Calculated properties

trigonal Tl12Ru12O41 [P3m1, #156] / DFT (r2SCAN) (remark: the magnetic order is undecided) / magnetic moment per atom 0.0 μ_B/atom
orthorhombic Cs3RbHfO4 [Ima2, #46] / r2SCAN+rVV10 / ΔEf -2.2 eV/atom
hexagonal Nb2W3Re3N12 [P-62m, #189] / DFT (PBEsol) / atomic volume 11 Å^3/atom
orthorhombic LiBiS2 [Cmme, #67] / a fit to the RPA's screening (on r2SCAN's bands) / inverse range of the dielectric screening 1.20 Å⁻¹
A15 Mo3Sn [Pm-3n] / DFT (r2SCAN) / magnetic moment per atom 0.0 μ_B/atom
2H-CuScO2 [P63/mmc] / the study of doping limits (r2SCAN, against HSE06's band edges) / VBM-referenced Fermi energy at the hole-doping limit -0.49 eV / n-type dopability limit below the conduction-band minimum (CBM) 1.76 eV
Rb7LiHf22Te48 [P1], interstitial Cu / r2SCAN+rVV10 (remark: may include the filling of a band) / binding energy Eb of one inserted Cu atom 0.14 eV
KAl3Si2F18 [P-3m1] / DFT (r2SCAN) / shear modulus μ 23 GPa / E-modulus 54 GPa
Ag3Zr2O6 [P-31m] / DFT (r2SCAN) / magnetic moment per atom 0.0 μ_B/atom
Ti5V4C6 [C2/m] / DFT (r2SCAN) / ΔEf -0.8 eV/atom
rhombohedral Bi6Se [R-3m, #166], (0001) surface plane / r2SCAN+D4 / surface formation energy 0.2 J m-2
triclinic Mn13Ge2 [P-1, #2], (001) surface plane / DFT (r2SCAN) / workfunction 3.9 eV
orthorhombic Pd4Te [Fdd2, #43] / DFT (r2SCAN) / bulk modulus B0 136 GPa
tetragonal Al2VO4 [P4122, #91], neutral missing vanadium atom (Va_V), in the vanadium-rich limit / DFT (r2SCAN) / E_form 0.7 eV
orthorhombic Sc2Hf3 [Cmcm, #63] / DFT (r2SCAN) / magnetic moment per atom 0.0 μ_B/atom
monoclinic MoZn4In8Sn3Sb15O [Pm, #6] / r2SCAN+rVV10 (remark: the magnetic order is undecided) / magnetic moment per atom 0.0 μ_B/atom